* RbTlS (rubidium thallium sulfide) (No. 12), neutral Rb vacancy, cell size N_atoms = 36: r²SCAN mean outward shift of the defect site's first shell of neighbours 0.298 Å, largest shift of a host atom 0.490 Å
* AlGa6AsSb6 (No. 160), neutral Sb antisite on the Ga site (site 2 of 6), cell size N_atoms = 42: r²SCAN mean outward shift of the defect site's first shell of neighbours 0.275 Å, largest shift of a host atom 0.328 Å
* Ag2AlTe3 (silver aluminum telluride) (No. 9), neutral Ag antisite on the Al site, cell size N_atoms = 36: GGA-PBEsol mean outward shift of the defect site's first shell of neighbours 0.058 Å, largest shift of a host atom 0.093 Å
* LaIr2Ge (lanthanum iridium germanide) (No. 141), neutral La antisite on the Ir site (site 2 of 3), cell size N_atoms = 32: r²SCAN mean outward shift of the defect site's first shell of neighbours 0.372 Å, largest shift of a host atom 0.375 Å
* Nb-Mo-Ir-Al compound Nb2Mo4IrAl (No. 6), neutral Ir antisite on the Nb site (site 1 of 2), cell size N_atoms = 32: r²SCAN mean outward shift of the defect site's first shell of neighbours -0.020 Å, largest shift of a host atom 0.069 Å
* Ba-Sr-Ga-Al compound Ba4SrGaAl5 (No. 187), neutral Al vacancy (6-fold site), cell size N_atoms = 33: r²SCAN mean outward shift of the defect site's first shell of neighbours 0.037 Å, largest shift of a host atom 0.463 Å
* Ti8AlC4 (titanium aluminum carbide) (No. 12), neutral Al antisite on the C site, cell size N_atoms = 26: r²SCAN mean outward shift of the defect site's first shell of neighbours 0.282 Å, largest shift of a host atom 0.687 Å
* In3AlN4 (indium aluminum nitride) (No. 38), neutral N vacancy (next to 2 Al and 2 In), cell size N_atoms = 32: r²SCAN mean outward shift of the defect site's first shell of neighbours 0.145 Å, largest shift of a host atom 0.408 Å